DFT results

Task: estimate the transition-state theory on HSE06-D3(BJ)//r2SCAN+rVV10 result for the reaction Ru(tmm)(CO)3 → Ru(tmm)(CO)2* + CO (Ru(tmm)(CO)3 = tricarbonyl(trimethylenemethane)ruthenium) at a full inhibitor layer of (tert-butyl)(dimethylamino)dimethylsilane (bound by SiMe2(tBu)(NMe2) + H* → SiC6H15* + C2H7N; 2.1 per nm²) on amorphous SiO2 with 4.1 OH per nm² (1.45 nm² cell, gas at 10 Pa) (remark: not checked against measurements; from a constrained structure, not a true saddle; one patch of a glass that a learned potential made; the slab has a lower form; with estimated vibrations).
Answer: log10 of the net rate per site in s⁻¹ at 150 °C, for this reaction in the absence of competing ones -20.6, log10 of the net rate per site in s⁻¹ at 250 °C, for this reaction in the absence of competing ones -16.9 and log10 of the net rate per site in s⁻¹ at 350 °C, for this reaction in the absence of competing ones -14.4